- Cu₂In₄Y₃ [C2/m]: r²SCAN number of electrons in occupied 4d states per Y atom 2.1, DOS-weighted average of E − EF over occupied Y 4d states -2.15 eV, number of electrons in occupied 3d states per Cu atom 9.7, DOS-weighted average of E − EF over occupied Cu 3d states -3.08 eV, number of electrons in occupied 5s states per In atom 1.1, DOS-weighted average of E − EF over occupied In 5s states -6.14 eV
- Au₄Pd₄Sn [I4/mmm]: r²SCAN number of electrons in occupied 5p states per Sn atom 2.6, DOS-weighted average of E − EF over occupied Sn 5p states -4.78 eV
- CoCu₂Pt₄ [Cmmm]: r²SCAN number of electrons in occupied 3d states per Co atom 7.6, DOS-weighted average of E − EF over occupied Co 3d states -2.77 eV, number of electrons in occupied 5d states per Pt atom 9.1, DOS-weighted average of E − EF over occupied Pt 5d states -3.25 eV, number of electrons in occupied 3d states per Cu atom 9.7, DOS-weighted average of E − EF over occupied Cu 3d states -2.47 eV
- MgNbB4 [Immm]: r²SCAN number of electrons in occupied 4d states per Nb atom 4.1, DOS-weighted average of E − EF over occupied Nb 4d states -3.53 eV, number of electrons in occupied 2p states per B atom 2.7, DOS-weighted average of E − EF over occupied B 2p states -4.63 eV
- Sc3Al5O12 [Ia-3d]: r²SCAN number of electrons in occupied 3d states per Sc atom 1.1, centroid of the occupied Sc 3d PDOS (E_VBM = 0) -2.18 eV, number of electrons in occupied 3p states per Al atom 0.7, centroid of the occupied Al 3p PDOS (E_VBM = 0) -3.26 eV, number of electrons in occupied 2p states per O atom 5.1, centroid of the occupied O 2p PDOS (E_VBM = 0) -2.02 eV
- Fe7Ge [I4/mmm]: r²SCAN number of electrons in occupied 3d states per Fe atom 6.8, DOS-weighted average of E − EF over occupied Fe 3d states -2.64 eV, number of electrons in occupied 4s states per Ge atom 1.5, DOS-weighted average of E − EF over occupied Ge 4s states -9.88 eV, number of electrons in occupied 4p states per Ge atom 3.3, DOS-weighted average of E − EF over occupied Ge 4p states -4.65 eV
- Hg₃Yb [P6₃/mmc]: r²SCAN number of electrons in occupied 5d states per Yb atom 2.5, DOS-weighted average of E − EF over occupied Yb 5d states -3.39 eV, number of electrons in occupied 4f states per Yb atom 13.8, DOS-weighted average of E − EF over occupied Yb 4f states -0.41 eV, number of electrons in occupied 5d states per Hg atom 9.9, DOS-weighted average of E − EF over occupied Hg 5d states -7.71 eV
- MnO₆Sc₂Sn [R3]: r2SCAN+U number of electrons in occupied 3d states per Mn atom 5.2, centroid of the occupied Mn 3d PDOS (E_VBM = 0) -2.19 eV, number of electrons in occupied 3d states per Sc atom 1.2, centroid of the occupied Sc 3d PDOS (E_VBM = 0) -3.72 eV, number of electrons in occupied 5s states per Sn atom 0.6, centroid of the occupied Sn 5s PDOS (E_VBM = 0) -7.35 eV
- BS₂Tl [R-3m]: r²SCAN number of electrons in occupied 6s states per Tl atom 1.9, centroid of the occupied Tl 6s PDOS (E_VBM = 0) -4.13 eV, number of electrons in occupied 6p states per Tl atom 0.9, number of electrons in occupied 2p states per B atom 2.3, number of electrons in occupied 3p states per S atom 4.3, centroid of the occupied S 3p PDOS (E_VBM = 0) -2.66 eV
- C₅H₆N₂O₅ [P-1]: r2SCAN+rVV10 number of electrons in occupied 2p states per N atom 3.7, centroid of the occupied N 2p PDOS (E_VBM = 0) -6.01 eV
- Mg₃O₁₄P₄Sr [P2₁/c]: r²SCAN number of electrons in occupied 3p states per P atom 1.1, centroid of the occupied P 3p PDOS (E_VBM = 0) -5.14 eV, number of electrons in occupied 2p states per O atom 5.1, centroid of the occupied O 2p PDOS (E_VBM = 0) -2.75 eV
- C₁₀H₆Cl₂N₂O₂ [P2₁/c]: r2SCAN+rVV10 number of electrons in occupied 2p states per N atom 3.6, centroid of the occupied N 2p PDOS (E_VBM = 0) -3.85 eV, number of electrons in occupied 3p states per Cl atom 5.1, centroid of the occupied Cl 3p PDOS (E_VBM = 0) -2.80 eV
- InPdRh₂Sc₄ [R-3m]: r²SCAN number of electrons in occupied 5s states per In atom 1.3, DOS-weighted average of E − EF over occupied In 5s states -6.25 eV, number of electrons in occupied 5p states per In atom 2.7, DOS-weighted average of E − EF over occupied In 5p states -2.51 eV
- ScHfIrAu [P4mm]: r²SCAN number of electrons in occupied 5d states per Au atom 9.5, DOS-weighted average of E − EF over occupied Au 5d states -5.31 eV
- delafossite AlAuO₂ [R-3m]: r²SCAN number of electrons in occupied 5d states per Au atom 9.6, centroid of the occupied Au 5d PDOS (E_VBM = 0) -3.71 eV, number of electrons in occupied 3p states per Al atom 0.7, centroid of the occupied Al 3p PDOS (E_VBM = 0) -6.25 eV, number of electrons in occupied 2p states per O atom 5.1, centroid of the occupied O 2p PDOS (E_VBM = 0) -5.37 eV
- AlBa₂Cu [R3m]: r2SCAN+rVV10 number of electrons in occupied 5p states per Ba atom 6.0, DOS-weighted average of E − EF over occupied Ba 5p states -14.24 eV, number of electrons in occupied 3d states per Cu atom 9.8, DOS-weighted average of E − EF over occupied Cu 3d states -3.03 eV, number of electrons in occupied 3p states per Al atom 3.1, DOS-weighted average of E − EF over occupied Al 3p states -1.55 eV
- AcZn3N3 [P63/m]: r²SCAN number of electrons in occupied 3d states per Zn atom 9.9, centroid of the occupied Zn 3d PDOS (E_VBM = 0) -6.64 eV, number of electrons in occupied 6d states per Ac atom 1.5, centroid of the occupied Ac 6d PDOS (E_VBM = 0) -3.53 eV, number of electrons in occupied 5f states per Ac atom 0.5, centroid of the occupied Ac 5f PDOS (E_VBM = 0) -2.79 eV
- Br₅Cl₇Sn₆ [Amm2]: r2SCAN+rVV10 number of electrons in occupied 5s states per Sn atom 1.9, centroid of the occupied Sn 5s PDOS (E_VBM = 0) -5.12 eV, number of electrons in occupied 5p states per Sn atom 1.4, number of electrons in occupied 4p states per Br atom 5.4, centroid of the occupied Br 4p PDOS (E_VBM = 0) -2.54 eV, number of electrons in occupied 3p states per Cl atom 5.4
- Cl₁₈CsGdNb₆ [R3]: r2SCAN+rVV10 number of electrons in occupied 5p states per Cs atom 6.0, centroid of the occupied Cs 5p PDOS (E_VBM = 0) -8.47 eV, number of electrons in occupied 5d states per Gd atom 1.6, number of electrons in occupied 4f states per Gd atom 7.1, centroid of the occupied Gd 4f PDOS (E_VBM = 0) -5.59 eV, number of electrons in occupied 4d states per Nb atom 3.8
- Ra4SiI4 [C2/m]: r2SCAN+rVV10 number of electrons in occupied 3p states per Si atom 4.4, centroid of the occupied Si 3p PDOS (E_VBM = 0) -0.42 eV, number of electrons in occupied 5p states per I atom 5.7, centroid of the occupied I 5p PDOS (E_VBM = 0) -4.22 eV
- Cu₂Ge₄Sc₃ [C2/m]: r²SCAN number of electrons in occupied 4p states per Ge atom 3.2, DOS-weighted average of E − EF over occupied Ge 4p states -3.49 eV
- InScTi₂ [Cmcm]: r²SCAN number of electrons in occupied 5p states per In atom 2.9, DOS-weighted average of E − EF over occupied In 5p states -2.18 eV
- FeLuO₆Po [P-31c]: r2SCAN+U number of electrons in occupied 6p states per Po atom 1.3, centroid of the occupied Po 6p PDOS (E_VBM = 0) -4.86 eV, number of electrons in occupied 2p states per O atom 5.0, centroid of the occupied O 2p PDOS (E_VBM = 0) -2.33 eV
- N₆Si₂Sr₅ [C2/c]: r²SCAN number of electrons in occupied 3p states per Si atom 1.1, centroid of the occupied Si 3p PDOS (E_VBM = 0) -3.66 eV, number of electrons in occupied 2p states per N atom 4.7, centroid of the occupied N 2p PDOS (E_VBM = 0) -1.98 eV